Simulation summary

SrBi₃ (Pm-3m), r2SCAN-optimized geometry by r2SCAN + Boltzmann transport with a constant relaxation time (remark: this method missed its lab check on Hall coefficients for a constant mean free path; without dispersion, so weakly bound layers or chains may lie too far apart) -> ordinary weak-field Hall coefficient at 295 K (negative if electron-like) 1.03 ×10⁻¹⁰ m³/C
moncheite (platinum ditelluride), r2SCAN-optimized geometry by PBEsol + Boltzmann transport with a constant mean free path (remark: the same calculation in r2SCAN missed its lab check; without dispersion, so weakly bound layers or chains may lie too far apart) -> ordinary weak-field Hall coefficient at 295 K (negative if electron-like) (field along a) -9.00 ×10⁻¹⁰ m³/C, ordinary weak-field Hall coefficient at 295 K (negative if electron-like) (field along c) -7.38 ×10⁻¹⁰ m³/C, ordinary weak-field Hall coefficient at 295 K (negative if electron-like) (averaged over directions) -8.46 ×10⁻¹⁰ m³/C
ZrOs₂ (P6₃/mmc), r2SCAN-optimized geometry by HSE06 + Boltzmann transport with a constant mean free path (remark: the same calculation in r2SCAN missed its lab check) -> ordinary weak-field Hall coefficient at 295 K (negative if electron-like) (field along a) -0.094 ×10⁻¹⁰ m³/C, ordinary weak-field Hall coefficient at 295 K (negative if electron-like) (field along c) -4.87 ×10⁻¹⁰ m³/C, ordinary weak-field Hall coefficient at 295 K (negative if electron-like) (averaged over directions) -1.69 ×10⁻¹⁰ m³/C
beta-LiSn, r2SCAN-optimized geometry by r2SCAN+SOC + Boltzmann transport with a constant mean free path (remark: the same calculation in r2SCAN missed its lab check) -> ordinary weak-field Hall coefficient at 295 K (negative if electron-like) (field along a) 5.91 ×10⁻¹⁰ m³/C, ordinary weak-field Hall coefficient at 295 K (negative if electron-like) (field along c) 1.05 ×10⁻¹⁰ m³/C, ordinary weak-field Hall coefficient at 295 K (negative if electron-like) (averaged over directions) 4.29 ×10⁻¹⁰ m³/C
Sr2Pd3P3 (Immm), r2SCAN structure, axes a < b < c by r2SCAN + Boltzmann transport with a constant mean free path (remark: this method missed its lab check; a component's sign depends on the scattering that is assumed; so anisotropic that a polycrystal's value can lie far from the mean) -> ordinary weak-field Hall coefficient at 295 K (negative if electron-like) (field along a) 5.59 ×10⁻¹⁰ m³/C, ordinary weak-field Hall coefficient at 295 K (negative if electron-like) (field along b) 10.5 ×10⁻¹⁰ m³/C, ordinary weak-field Hall coefficient at 295 K (negative if electron-like) (field along c) 1.08 ×10⁻¹⁰ m³/C, ordinary weak-field Hall coefficient at 295 K (negative if electron-like) (averaged over directions) 5.73 ×10⁻¹⁰ m³/C
rock-salt YSb (Fm-3m), r2SCAN structure by r2SCAN + Boltzmann transport with a constant relaxation time (remark: this method missed its lab check on Hall coefficients for a constant mean free path; without dispersion, so weakly bound layers or chains may lie too far apart; the mean Hall coefficient's sign depends on the scattering that is assumed) -> ordinary weak-field Hall coefficient at 295 K (negative if electron-like) 6.27 ×10⁻¹⁰ m³/C
tungsten (Im-3m), r2SCAN-optimized geometry by PBEsol + Boltzmann transport with a constant mean free path (remark: the same calculation in r2SCAN missed its lab check; the mean Hall coefficient's sign depends on the scattering that is assumed) -> ordinary weak-field Hall coefficient at 295 K (negative if electron-like) -0.797 ×10⁻¹⁰ m³/C
Y₄PtGa₁₂ (Im-3m), r2SCAN-optimized geometry by LAK + Boltzmann transport with a constant mean free path (remark: the same calculation in r2SCAN missed its lab check) -> ordinary weak-field Hall coefficient at 295 K (negative if electron-like) 3.16 ×10⁻¹⁰ m³/C
B2 RuGa, r2SCAN-optimized geometry by PBEsol + Boltzmann transport with a constant relaxation time (remark: the same calculation in r2SCAN missed its lab check on Hall coefficients for a constant mean free path) -> ordinary weak-field Hall coefficient at 295 K (negative if electron-like) 1.26 ×10⁻¹⁰ m³/C
LaGeI (P-3m1), r2SCAN-optimized geometry by LAK + Boltzmann transport with a constant relaxation time (remark: the same calculation in r2SCAN missed its lab check on Hall coefficients for a constant mean free path; without dispersion, so weakly bound layers or chains may lie too far apart; so anisotropic that a polycrystal's value can lie far from the mean; numerically unsure, as it hardly conducts in one direction) -> ordinary weak-field Hall coefficient at 295 K (negative if electron-like) (field along a) -3.36 ×10⁻¹⁰ m³/C, ordinary weak-field Hall coefficient at 295 K (negative if electron-like) (field along c) -3.24 ×10⁻¹⁰ m³/C, ordinary weak-field Hall coefficient at 295 K (negative if electron-like) (averaged over directions) -3.32 ×10⁻¹⁰ m³/C
RhBe (Pm-3m), r2SCAN structure by r2SCAN + Boltzmann transport with a constant mean free path (remark: this method missed its lab check) -> ordinary weak-field Hall coefficient at 295 K (negative if electron-like) 1.41 ×10⁻¹⁰ m³/C
HfBe₅ (P6/mmm), r2SCAN-optimized geometry by HSE06 + Boltzmann transport with a constant mean free path (remark: the same calculation in r2SCAN missed its lab check) -> ordinary weak-field Hall coefficient at 295 K (negative if electron-like) (field along a) 4.54 ×10⁻¹⁰ m³/C, ordinary weak-field Hall coefficient at 295 K (negative if electron-like) (field along c) 6.29 ×10⁻¹⁰ m³/C, ordinary weak-field Hall coefficient at 295 K (negative if electron-like) (averaged over directions) 5.13 ×10⁻¹⁰ m³/C